Simulation summary

Cd2SeCl2 in P3m1, trigonal was studied in r²SCAN+rVV10, where its density equals 4.79 g/cm^3, its E_compound − E_competing phases equals 144 meV/atom and its crystal binding energy relative to isolated atoms equals 2.60 eV per atom.